Computed values

α-cristobalite SiO2(101) with 4.9 single silanols per nm², etch step (*O)GeF3 + HF(g) → *OH + GeF4(g) (HF breaking the last Ge-O back bond; once the site has reacted with 2 HF; Ge in place of the reacting Si atom; the site also has a dative bond to *OH), 1.63 nm² cell by r2SCAN+rVV10 (remark: the reference surface relaxed to a lower form; the saddle covers only part of the step) => ZPE correction to the activation energy from the adsorbed state -0.07 eV, zero-point correction to the barrier measured from the separated reactants 0.02 eV
clean Si(001)-2×1 with rebonded SB steps, reaction Si3H8(g) → SiH(SiH3)2* + H* (dissociative adsorption) at the two atoms of the upper terrace's last dimer (bare Si and bare Si), 4.73 nm² cell by r2SCAN+rVV10 (remark: the steps were kept buckled, though a level form with spins is lower in some methods) => zero-point energy correction to the activation energy from the adsorbed state 0.01 eV, difference in zero-point energy between the transition state and the separated reactants 0.00 eV, ZPE(adsorbed state before reaction) − ZPE(separated reactants) -0.02 eV, ZPE(product) − ZPE(separated reactants) 0.04 eV
otherwise clean Si0.5Ge0.5(001)-2×1 with its in-plane lattice constant fixed to that of Si (strain −2.0%), reaction H* + H* → H2(g) (recombinative desorption) at the two atoms of one dimer (Ge-H and Ge-H), 2.36 nm² cell by r2SCAN+rVV10 (remark: one random arrangement of the alloy; other bonds change too; the surface rearranged as it relaxed) => zero-point energy correction to the activation energy -0.11 eV, ΔE_ZPE of the reaction, with the products at infinite separation -0.14 eV